La3Mg3In8 (No. 71) by r2SCAN => plasma energy (a) 3.0 eV, plasma energy (b) 3.4 eV, plasma energy (c) 2.5 eV
LuFe4Al8 (No. 139) by PBEsol => plasma energy (carriers by spin, majority) 2.6 eV, states at Fermi level (carriers by spin, majority) 0.19 per eV per atom, electron phonon coupling lambda (carriers by spin, majority) 0.21, transport electron phonon coupling (carriers by spin, majority) 0.21, plasma energy (carriers by spin, minority) 2.1 eV, states at Fermi level (carriers by spin, minority) 0.39 per eV per atom
CoAl6Ge2 (No. 189) by r2SCAN => plasma energy (a) 3.8 eV, plasma energy (c) 6.7 eV
orthorhombic W2C by r2SCAN => plasma energy 5.1 eV, root mean square Fermi speed 0.51 ×10⁶ m/s, states of both spins at Fermi level 0.47 per eV per atom, electron phonon coupling lambda 0.77, transport electron phonon coupling 0.77, phonon energy below which half of the transport coupling lies 16 meV
SrY2Se3 (P-3m1) by r2SCAN => plasma energy (a) 3.6 eV, plasma energy (c) 1.6 eV
Y2Pd4P3 (No. 119) by r2SCAN => plasma energy (a) 3.5 eV, plasma energy (c) 0.88 eV
SrNiIn4 (No. 63) by r2SCAN => plasma energy (a) 6.0 eV, plasma energy (b) 4.0 eV, plasma energy (c) 4.7 eV
Fe7Al2 (P-3m1) by PBEsol => plasma energy (carriers by spin, majority) 2.9 eV, states at Fermi level (carriers by spin, majority) 0.37 per eV per atom, electron phonon coupling lambda (carriers by spin, majority) 0.23, transport electron phonon coupling (carriers by spin, majority) 0.23, plasma energy (carriers by spin, minority) 1.8 eV, states at Fermi level (carriers by spin, minority) 0.52 per eV per atom
Pd2PtAg (Cmmm) by r2SCAN => plasma energy (a) 5.8 eV, plasma energy (b) 5.9 eV, plasma energy (c) 7.4 eV
V2WMo2 (R-3m) by r2SCAN => plasma energy (a) 6.3 eV, plasma energy (c) 5.5 eV
Mg2Pt (No. 140) by r2SCAN => plasma energy 4.4 eV, root mean square Fermi speed 0.73 ×10⁶ m/s, states of both spins at Fermi level 0.27 per eV per atom, electron phonon coupling lambda 0.20, transport electron phonon coupling 0.19, phonon energy below which half of the transport coupling lies 18 meV
ThCr2Si2-type ScCo2Si2 by r2SCAN => plasma energy 4.1 eV, root mean square Fermi speed 0.47 ×10⁶ m/s, states of both spins at Fermi level 0.40 per eV per atom, electron phonon coupling lambda 0.20, transport electron phonon coupling 0.22, phonon energy below which half of the transport coupling lies 24 meV
ordered TiGa0.75Al0.25 (No. 47) by r2SCAN => plasma energy 4.9 eV, root mean square Fermi speed 0.47 ×10⁶ m/s, coupling weighted logarithmic mean phonon energy 21 meV, coupling weighted root mean square phonon energy 25 meV, lambda times mean square phonon energy 210 meV², phonon energy below which half of lambda lies 23 meV
Heusler Ru2MnSn by PBEsol => plasma energy (carriers by spin, each) 2.4 eV, states at Fermi level (carriers by spin, each) 0.37 per eV per atom, electron phonon coupling lambda (carriers by spin, each) 0.44, transport electron phonon coupling (carriers by spin, each) 0.43
HfGe (No. 225) by r2SCAN => plasma energy 3.3 eV, root mean square Fermi speed 0.62 ×10⁶ m/s, coupling weighted logarithmic mean phonon energy 14 meV, coupling weighted root mean square phonon energy 19 meV, lambda times mean square phonon energy 79 meV², phonon energy below which half of lambda lies 13 meV
Pd4Au3In (No. 139) by r2SCAN => plasma energy 4.5 eV, root mean square Fermi speed 0.84 ×10⁶ m/s, states of both spins at Fermi level 0.18 per eV per atom, electron phonon coupling lambda 0.08, transport electron phonon coupling 0.08, phonon energy below which half of the transport coupling lies 12 meV